Computed values

DyScSb(100) slab (P4/nmm), terminated by DyScSb over DyScSb | r2SCAN+rVV10 | E_vac − EF 3.51 eV
YMg2Ni9 (R-3m), (10-11) surface, ending in half a plane of Y over Ni | r²SCAN | E_vac − EF 3.47 eV
YCuAs₂(100) slab (P4/nmm), terminated by YCuAs₂ over YCuAs₂ | r²SCAN | E_vac − EF 3.96 eV
Ba3LaB24 (P4/mmm), (114) surface, ending in 12 B over Ba3La | r²SCAN | E_vac − EF 3.80 eV